First-principles data

Task: estimate the r2SCAN+rVV10 result for the reaction Si-O + HBr → Si-Br + H-O of one molecule with one Si-O bond in B- and P-doped silica glass with B:P:Si = 3:2:14 (simulated as Si$_{28}$B$_6$P$_4$O$_{75}$) (at one 1.62 Å bond picked for a low transition state, with the attacked Si bonded to 4 O, and the leaving O to 1 B and 1 Si at an angle of 123° to the bond, in the product) (remark: the glass is a bond-switching model; other bonds change too).
Answer: partial charge of the attacked silicon from Bader analysis 3.14 e, Bader charge on the leaving O atom -1.47 e, AIM charge on the bromine atom from the reactant molecule -0.68 e and Bader charge of the transferred hydrogen 0.64 e